When tetragonal (P42/nmc) HfO2 with Al on 9.38% of the cation sites and V on 9.38% of the cation sites (stress-free, one quasi-random Hf26Al3V3O64 cell) is calculated with DFT (PBEsol) (remark: not checked against measurements; the tetragonal cell is distorted, and is tetragonal only on average), the mean optical dielectric constant is 5.25.

We ran hybrid DFT (HSE06) on tetragonal (P42/nmc) Hf0.5Zr0.5O2 with Ga on 3.12% of the cation sites and F on 1.56% of the anion sites (stress-free, one quasi-random Zr16Hf15GaO63F cell) (remark: not checked against measurements; the tetragonal cell is distorted, and is tetragonal only on average) and found that its mean optical dielectric constant is 4.49.

When polar orthorhombic (Pca21) Hf0.5Zr0.5O2 with Si on 3.12% of the cation sites and Ce on 3.12% of the cation sites (stress-free, one quasi-random Hf15Zr15SiCeO64 cell) is calculated with hybrid DFT (HSE06) (remark: not checked against measurements), the mean optical dielectric constant is 4.56.

We ran DFT (LDA) on K-doped tetragonal (P42/nmc) HfO2 with K on 6.25% of cation sites and compensating vacancies on 4.69% of O sites (stress-free, Hf30K2O61 SQS supercell, one configuration) (remark: not checked against measurements; the tetragonal cell is distorted, and is tetragonal only on average; the cell is held, and may deform if free) and found that its mean optical dielectric constant is 4.98.

We ran DFT (r2SCAN) on tetragonal (P42/nmc) ZrO2 with Sn on 6.25% of the cation sites (clamped to the polar phase's (111) plane at +2% biaxial strain, in its own lowest orientation, one quasi-random Zr30Sn2O64 cell) (remark: not checked against measurements; the tetragonal cell is distorted, and is tetragonal only on average) and found that its mean optical dielectric constant is 4.97.

When monoclinic Hf0.5Zr0.5O2, space group P21/c, doped with thulium (6.25% of cation sites) and containing 1.56% compensating oxygen vacancies (stress-free, Hf15Zr15Tm2O63 SQS supercell, one configuration) is calculated with hybrid DFT (HSE06) (remark: not checked against measurements), the mean optical dielectric constant is 4.32.

When Gd-doped tetragonal (P42/nmc) Hf0.75Zr0.25O2 with Gd on 6.25% of cation sites and compensating vacancies on 1.56% of O sites (stress-free, Hf23Zr7Gd2O63 SQS supercell, one configuration) is calculated with hybrid DFT (HSE06) (remark: not checked against measurements), the mean optical dielectric constant is 4.48.

We ran DFT (LDA) on monoclinic P21/c HfO2 co-doped with Al (6.25%) and W (3.12%) on the cation sublattice (stress-free, Hf29Al2WO64 SQS supercell, one configuration) (remark: not checked against measurements) and found that its mean optical dielectric constant is 5.01.

We ran DFT (LDA) on monoclinic Hf0.25Zr0.75O2, space group P21/c, doped with lanthanum (12.5% of cation sites) and containing 3.12% compensating oxygen vacancies (stress-free, Zr21Hf7La4O62 SQS supercell, one configuration) (remark: not checked against measurements) and found that its mean optical dielectric constant is 5.12.

When monoclinic (P21/c) Hf0.5Zr0.5O2 with Ta on 12.5% of the cation sites and N on 6.25% of the anion sites (stress-free, one quasi-random Hf14Zr14Ta4O60N4 cell) is calculated with hybrid DFT (HSE06) (remark: not checked against measurements), the mean optical dielectric constant is 4.68.

We ran hybrid DFT (HSE06) on Hf0.75Zr0.25O2:Ti (Pca2₁, Ti on 6.25% of cation sites) (stress-free, Hf23Zr7Ti2O64 SQS supercell, one configuration) (remark: not checked against measurements) and found that its mean optical dielectric constant is 4.56.

When ZrO2, tetragonal, S.G. P42/nmc, cation sites 6.25% Zn and 6.25% W (stress-free, Zr28Zn2W2O64 SQS supercell, one configuration) is calculated with DFT (LDA) (remark: not checked against measurements), the mean optical dielectric constant is 5.63.

When HfO2, tetragonal, S.G. P42/nmc, cation sites 3.12% Y and 3.12% V (stress-free, Hf30YVO64 SQS supercell, one configuration) is calculated with DFT (LDA) (remark: not checked against measurements; the tetragonal cell is distorted, and is tetragonal only on average; the cell is held, and may deform if free), the mean optical dielectric constant is 5.23.

When tetragonal (P42/nmc) HfO2 with Si on 6.25% of the cation sites and Sn on 6.25% of the cation sites (stress-free, one quasi-random Hf28Si2Sn2O64 cell) is calculated with DFT (PBEsol) (remark: not checked against measurements; the tetragonal cell is distorted, and is tetragonal only on average), the mean optical dielectric constant is 4.95.

We ran DFT (r2SCAN) on monoclinic (P21/c) Hf0.5Zr0.5O2 with La on 3.12% of the cation sites and P on 3.12% of the cation sites (stress-free, one quasi-random Hf15Zr15LaPO64 cell) (remark: not checked against measurements) and found that its mean optical dielectric constant is 4.62.

We ran r2SCAN+rVV10 on polar orthorhombic HfO2 (space group Pca2_1) with 12.5% of the cations replaced by Al and 6.25% by W (stress-free, Hf26Al4W2O64 SQS supercell, one configuration) (remark: not checked against measurements) and found that its mean optical dielectric constant is 4.70.

We ran r2SCAN+rVV10 on polar orthorhombic (Pca2_1) Hf0.5Zr0.5O2, La on 6.25% of cation sites, Gd on 6.25% of cation sites, compensating O vacancies on 3.12% of O sites (stress-free, Hf14Zr14La2Gd2O62 SQS supercell, one configuration) (remark: not checked against measurements) and found that its mean optical dielectric constant is 4.77.

When Hf0.5Zr0.5O2, tetragonal, S.G. P42/nmc, cation sites 6.25% Si and 6.25% Ce (stress-free, Hf14Zr14Si2Ce2O64 SQS supercell, one configuration) is calculated with r2SCAN+rVV10 (remark: not checked against measurements; the tetragonal cell is distorted, and is tetragonal only on average; the cell is held, and may deform if free), the mean optical dielectric constant is 4.92.

When polar orthorhombic (Pca21) Hf0.5Zr0.5O2 with Pr on 6.25% of the cation sites and compensating vacancies on 1.56% of the O sites (stress-free, one quasi-random Hf15Zr15Pr2O63 cell) is calculated with r2SCAN+rVV10 (remark: not checked against measurements), the mean optical dielectric constant is 4.85.

When tetragonal (P42/nmc) Hf0.5Zr0.5O2 with S on 1.56% of the anion sites (stress-free, one quasi-random Hf16Zr16O63S cell) is calculated with DFT (PBEsol) (remark: not checked against measurements; the tetragonal cell is distorted, and is tetragonal only on average; the atoms moved further after the cell was relaxed, which leaves some stress), the mean optical dielectric constant is 5.40.

When t-phase Hf0.5Zr0.5O2 (P42/nmc) doped with 6.25% Al (cation-site basis) and 3.12% H (anion-site basis) (stress-free, Hf15Zr15Al2O62H2 SQS supercell, one configuration) is calculated with r2SCAN+rVV10 (remark: not checked against measurements; the tetragonal cell is distorted, and is tetragonal only on average; the cell is held, and may deform if free), the mean optical dielectric constant is 4.82.

When HfO2, tetragonal, S.G. P42/nmc, cation sites 12.5% La and 6.25% Mo (stress-free, Hf26La4Mo2O64 SQS supercell, one configuration) is calculated with DFT (LDA) (remark: not checked against measurements; the tetragonal cell is distorted, and is tetragonal only on average), the mean optical dielectric constant is 5.31.

When polar orthorhombic (Pca2_1) HfO2, La on 12.5% of cation sites, Si on 6.25% of cation sites, compensating O vacancies on 3.12% of O sites (stress-free, Hf26La4Si2O62 SQS supercell, one configuration) is calculated with DFT (r2SCAN) (remark: not checked against measurements), the mean optical dielectric constant is 4.53.

When Pca21 HfO2 with Se replacing 1.56% of the anions (no applied stress or strain, modeled with a Hf32O63Se cell) is calculated with DFT (PBEsol) (remark: not checked against measurements), the mean optical dielectric constant is 5.29.